Computed values

## amorphous phase of La₂Si₂O₇, reaction La-O + H2S → La-SH + H-O of one molecule with one La-O bond, representative site with a 2.51 Å La–O bond, target La bound to 8 O, leaving O bound to 1 Si and 3 La inclined at 103°, 106° and 118° to the bond, post-reaction
r2SCAN+rVV10 results
remark: a learned potential made the glass; other bonds change too; the molecule splits at another bond first; the attacked bond doesn't fully break
atoms-in-molecules (AIM) charge on the La undergoing attack: 2.22 e
AIM charge on the departing oxygen atom: -1.49 e
Bader charge q of the S from the incoming molecule: -0.68 e
Bader effective charge of the H atom that undergoes transfer: 0.64 e